{"compound": "diamond (carbon)", "system": "Hg_C center, charge 0, spin 1, about C2v symmetry, nucleus: Hg with 4 C at 1.91 to 1.96 Å, part of the defect, 1.96 Å from the atom with the most spin", "method": "DD-PBE0 on HSE06 geometries", "remark": "the isotropic part lacks core polarization", "isotropic ¹⁹⁹Hg hyperfine coupling a [MHz]": -803, "axial ¹⁹⁹Hg hyperfine coupling b (A∥ = a + 2b) [MHz]": -164}